Computed values

[r2SCAN ΔSCF] amorphous gallium zinc oxide with an atomic Ga:Zn ratio of 1:5, O atom (neighbours Ga at 1.90 Å (which has 3 O), Zn at 2.00 Å (4 O), Zn at 2.00 Å (4 O), Zn at 2.03 Å (4 O); 2.86 Å from the defect) at an O vacancy holding one H (charge -1; as H on metal; the missing O was bonded to 1 Ga and 2 Zn; nearest metals Zn at 1.8 Å, Zn at 2.1 Å, Zn at 2.7 Å, Zn at 2.7 Å and Ga at 2.9 Å) (remark: not checked against measurements; a learned potential made the glass; metals trap two of the electrons, and in HSE06 such forms are almost never as stable as charge +1; without the cell's charged background, about 0.2 eV higher per unit of positive charge): O 1s core-level shift (CLS) from the mean O binding energy in the pristine film = 0.03 eV
[LAK ΔSCF on r2SCAN geometries] amorphous In-Ga oxide (In:Ga = 1:1), O atom (neighbours Ga at 1.87 Å (which has 4 O), In at 2.04 Å (4 O), In at 2.20 Å (4 O); 2.53 Å from the defect) at an O vacancy (charge 0; the missing O was bonded to 3 In; nearest metals In at 1.8 Å, In at 2.0 Å, In at 2.0 Å, Ga at 3.2 Å and In at 3.6 Å) (remark: not checked against measurements; a learned potential made the glass): O 1s core-level shift (CLS) from the mean O binding energy in the pristine film = -0.31 eV